First-principles data

tetragonal ditungsten nitride [I41/amd, No. 141], free-standing (001) nanofilm (thickness 1.18 nm), 18 atomic planes thick, symmetric W-terminated slab cut 0.14 Å above the nearest underlying N layer, at 300 K, I ∥ the poorer-conducting in-plane <100> axis; RPBE on rescaled r2SCAN geometries (remark: not checked against measurements); ballistic conductance per unit width for a Fermi level shift of -0.2 eV 9.20 G₀/nm; ballistic conductance per unit width for a Fermi level shift of -0.1 eV 9.16 G₀/nm; ballistic conductance per unit width for a Fermi level shift of +0.1 eV 8.09 G₀/nm; ballistic conductance per unit width for a Fermi level shift of +0.2 eV 7.85 G₀/nm